DFT results

- CaAl2Si2-type Cd2BaAs2: r2SCAN+rVV10 −ΔE_rxn for O2 uptake 5.79 eV per molecule, O2 uptake by weight in the first reaction step 8.3 %
- orthorhombic zinc germanium dinitride (Pna2_1, No. 33): r2SCAN −ΔE_rxn for O2 uptake 4.99 eV per molecule, O2 uptake by weight in the first reaction step 28.9 %
- monoclinic SbAsS3 (P2_1/c, No. 14): r2SCAN+rVV10 (remark: the crystal is unstable) −ΔE_rxn for O2 uptake 3.99 eV per molecule
- tetragonal AgRbTe (P4/nmm, No. 129): r2SCAN+rVV10 (remark: the crystal is unstable) −ΔE_rxn for O2 uptake 4.12 eV per molecule
- IrPSe (Pca21): r2SCAN −ΔE_rxn for O2 uptake 4.61 eV per molecule, O2 uptake by weight in the first reaction step 13.2 %
- monoclinic CuCsSe3 (C2/c, No. 15): r2SCAN (remark: the crystal is unstable) −ΔE_rxn for O2 uptake 5.71 eV per molecule
- orthorhombic Rb2Te3 (Cmc2_1, No. 36): r2SCAN+rVV10 −ΔE_rxn for O2 uptake 3.82 eV per molecule, O2 uptake by weight in the first reaction step 4.3 %
- germanium disulphide-II: r2SCAN+rVV10 −ΔE_rxn for O2 uptake 4.51 eV per molecule, O2 uptake by weight in the first reaction step 23.4 %
- orthorhombic AuRbTe (Cmcm, No. 63): r2SCAN+rVV10 (remark: the crystal is unstable) −ΔE_rxn for O2 uptake 3.97 eV per molecule
- triclinic LuNaP2S6 (P-1, No. 2): r2SCAN −ΔE_rxn for O2 uptake 6.29 eV per molecule, O2 uptake by weight in the first reaction step 14.2 %
- cubic mercury(II) telluride (HgTe) (F-43m, No. 216): r2SCAN+rVV10 −ΔE_rxn for O2 uptake 3.04 eV per molecule, O2 uptake by weight in the first reaction step 9.7 %
- monoclinic IrSn2TlS6 (C2/m, No. 12): r2SCAN+rVV10 −ΔE_rxn for O2 uptake 4.15 eV per molecule, O2 uptake by weight in the first reaction step 5.8 %
- Tl3VO4 (Imm2), species: O2: r2SCAN −ΔE_rxn for O2 uptake 1.36 eV per molecule, O2 uptake by weight in the first reaction step 2.2 %
- monoclinic In2CuKSe4 (Cc, No. 9): r2SCAN (remark: the crystal is unstable) −ΔE_rxn for O2 uptake 5.88 eV per molecule
- orthorhombic Rb2As3 (Fmmm, No. 69): r2SCAN+rVV10 −ΔE_rxn for O2 uptake 5.96 eV per molecule, O2 uptake by weight in the first reaction step 4.5 %
- orthorhombic copper indium disulfide (CuInS2) (Pna2_1, No. 33): r2SCAN −ΔE_rxn for O2 uptake 3.87 eV per molecule, O2 uptake by weight in the first reaction step 14.8 %
- tetragonal Cu4CsSe3 (P4/mmm, No. 123): r2SCAN+rVV10 (remark: the crystal is unstable) −ΔE_rxn for O2 uptake 3.47 eV per molecule
- monoclinic Se2Br (Cm, No. 8), species: O2: r2SCAN+D4 −ΔE_rxn for O2 uptake 2.22 eV per molecule, O2 uptake by weight in the first reaction step 13.5 %
- hexagonal AuK5As2 (P6_3/mmc, No. 194): r2SCAN+rVV10 −ΔE_rxn for O2 uptake 6.91 eV per molecule, O2 uptake by weight in the first reaction step 8.9 %
- triclinic Au3CuS2 (P-1, No. 2): r2SCAN (remark: the crystal is unstable) −ΔE_rxn for O2 uptake 3.44 eV per molecule
- monoclinic SnTl2S3 (P2_1/m, No. 11): r2SCAN+rVV10 −ΔE_rxn for O2 uptake 4.21 eV per molecule, O2 uptake by weight in the first reaction step 15.4 %
- RbCaAs (P4/nmm): r2SCAN+rVV10 −ΔE_rxn for O2 uptake 9.17 eV per molecule, O2 uptake by weight in the first reaction step 8.0 %
- tetragonal Zn3HgS4 (I-42m, No. 121): r2SCAN −ΔE_rxn for O2 uptake 3.72 eV per molecule, O2 uptake by weight in the first reaction step 36.6 %
- monoclinic PtLi2S3 (C2/m, No. 12): r2SCAN (remark: the crystal is unstable) −ΔE_rxn for O2 uptake 5.03 eV per molecule